Crystal	Functional	Result
Sb2Te2Se(0001) [R-3m]/Al2O3(0001) [R-3c] heterojunction	r2SCAN+rVV10 with HSE06 band edges	VBO (Sb2Te2Se − Al2O3) 2.26 eV; CBO (Sb2Te2Se − Al2O3) -5.73 eV
Cmcm TlI(111) on Fd-3m Si(111)	r2SCAN+rVV10 with HSE06 band edges	VBO (TlI − Si) -0.751 eV; CBO (TlI − Si) 0.384 eV